Calculated properties

## InMgSi (space group P-1)
DFT-r2SCAN results
volume: 22.1 Å³ per atom

## Mg2ScSi2 (space group C2/m)
DFT-r2SCAN results
density: 2.40 g/cm³
energy above competing phases: 237 meV/atom
cohesive energy: 3.59 eV/atom
states at Fermi level: 0.20 per eV per atom

## PbSe2 (space group Pa-3), (210) slab
r2SCAN+rVV10 results
surface energy: 0.37 J/m²

## HfO5Sn3 (space group P21/c)
r2SCAN+rVV10 results
calculated least direct gap: 0.54 eV